1. cubic TiCoOsAl (space group F$\bar{4}$3m): r2SCAN meta-GGA E$_{f}$ -0.65 eV atom⁻¹
2. orthorhombic LaRhSn$_{2}$ (space group Cmcm): r2SCAN meta-GGA E$_{f}$ -0.82 eV atom⁻¹
3. orthorhombic HfMoGe (space group Pnma): r2SCAN meta-GGA E$_{f}$ -0.59 eV atom⁻¹
4. orthorhombic C$_{6}$H$_{8}$FNO$_{2}$ (space group P2$_{1}$2$_{1}$2$_{1}$): r2SCAN+rVV10 E$_{f}$ -0.31 eV atom⁻¹
5. monoclinic C$_{4}$H$_{8}$F$_{2}$O$_{6}$Pb$_{2}$S$_{2}$ (space group C2/c): r2SCAN+rVV10 E$_{f}$ -0.98 eV atom⁻¹
6. Cs6TlSb3 (space group P21/m): r2SCAN+rVV10 E$_{f}$ -0.58 eV atom⁻¹
7. monoclinic ScRh$_{3}$As$_{2}$ (space group C2/m): r2SCAN meta-GGA E$_{f}$ -0.82 eV atom⁻¹
8. NaYbAs2O7 (space group C2): r2SCAN meta-GGA E$_{f}$ -2.05 eV atom⁻¹
9. rhombohedral Pd$_{3}$Pt$_{2}$Cu$_{6}$ (space group R$\bar{3}$m): r2SCAN meta-GGA E$_{f}$ -0.11 eV atom⁻¹
10. orthorhombic NbV$_{6}$Mo$_{5}$ (space group Cmmm): r2SCAN meta-GGA E$_{f}$ -0.09 eV atom⁻¹
11. monoclinic BaZnAlF$_{7}$ (space group P2$_{1}$/c): r2SCAN meta-GGA E$_{f}$ -3.63 eV atom⁻¹
12. GdInI (space group P-3m1): r2SCAN+rVV10 E$_{f}$ -1.03 eV atom⁻¹
13. tetragonal YPt$_{7}$Sn$_{2}$P$_{2}$ (space group I4/mmm): r2SCAN meta-GGA E$_{f}$ -0.73 eV atom⁻¹
14. tetragonal Sr$_{2}$PtCu$_{3}$Ga$_{4}$ (space group P$\bar{4}$m2): r2SCAN meta-GGA E$_{f}$ -0.46 eV atom⁻¹
15. monoclinic Cd$_{2}$Sb$_{3}$Br (space group C2/c): r2SCAN+rVV10 E$_{f}$ -0.28 eV atom⁻¹
16. rhombohedral CaCo$_{6}$Ga$_{12}$ (space group R$\bar{3}$m): r2SCAN meta-GGA E$_{f}$ -0.14 eV atom⁻¹